DFT results

Within LAK, Sc<sub>2</sub>InGa<sub>2</sub>N<sub>5</sub> (R-3m, no. 166) (+1.5% biaxial strain in the (0001) plane) is found to have a calculated band gap of 1.65 eV. Within PBEsol, ScAl3N4 (Cm) is found to have a calculated band gap of 3.69 eV. AlInO<sub>3</sub> (R32, no. 155) was studied in HSE06, where its calculated band gap equals 4.21 eV. HfZrNbN3 (I4mm) (-0.8% biaxial strain in the (001) plane) was studied in PBEsol, where its calculated band gap equals 0.00 eV. Within HSEsol, Ga<sub>4</sub>Al<sub>4</sub>Sb<sub>3</sub>As<sub>5</sub> (Pm, no. 6) is found to have a calculated band gap of 0.89 eV. ordered In<sub>0.5</sub>Ga<sub>0.5</sub>Te (I222, no. 23) (+1.6% biaxial strain in the (001) plane, other dimensions held) was studied in PBE (remark: doubtful: the gap is so narrow that the bands may be crossed or inverted), where its calculated band gap equals 0.07 eV. TlGaPAs (Pmm2, no. 25) (+2% uniaxial strain along [001]) was studied in PBE, where its calculated band gap equals 0.00 eV. Within HSE06@PBE, Ca<sub>2</sub>SiO<sub>4</sub> (P6<sub>3</sub>mc, no. 186) is found to have a calculated band gap of 4.90 eV. LuScSi<sub>2</sub>O<sub>7</sub> (C2, no. 5) (+3.6% shear strain between [010] and [001]) was studied in r2SCAN, where its calculated band gap equals 5.28 eV. PdNi<sub>7</sub>Ge<sub>4</sub>Si<sub>4</sub> (Pm, no. 6) (+2.25% biaxial strain in the (001) plane, other dimensions held) was studied in r2SCAN, where its calculated band gap equals 0.00 eV. GaSb (P4/mmm, no. 123) was studied in PBE, where its calculated band gap equals 0.00 eV. Experimentally, GaSb (sphalerite, F-43m) has a band gap of 0.72 eV (at Γ). Within r2SCAN, spinel CdY<sub>2</sub>Se<sub>4</sub> (+0.75% shear strain between [110] and [001]) is found to have a calculated band gap of 1.06 eV. Within WC, Ba2TiSnO6 (Fm-3m) (+2.4% biaxial strain in the (001) plane) is found to have a calculated band gap of 2.67 eV. Within HSE06, Cd3ZnSe4 (P3m1) (+4.5% uniaxial strain along [11-20]) is found to have a calculated band gap of 1.62 eV. Si2CO6 (C2) (-1% uniaxial strain along [010]) was studied in HSE06@PBE, where its calculated band gap equals 8.11 eV. Within r2SCAN, CsHgAs3O6 (R3) is found to have a calculated band gap of 1.90 eV.